DFT results

HSE06 predicts that orthorhombic cobalt digermanide (space group Cmce) has an electronic DOS in a window of about ±0.4 eV centered on the Fermi energy of 0.261 states/eV per atom. HSE06+D3(BJ) gives tetragonal zinc selenate (space group I41/a) (uniaxial [100] strain of +1.5%) a calculated VBM–CBM gap of 4.07 eV.